gaseous Zr(NHtBu)(OMe)3, name: (tert-butylamido)trimethoxozirconium / ωB97M-V without VV10//ωB97X-D3(BJ) (remark: not checked against measurements) / orientationally averaged static electronic polarizability: 23.1 Å³